Simulation summary

rhombohedral intermetallic Hf2NbMo3 (space group No. 166) by HSE06 => calculated energy gap 0.00 eV
hexagonal intermetallic Co5Al (space group No. 189), under an applied pressure of 2 GPa by r2SCAN => calculated energy gap 0.00 eV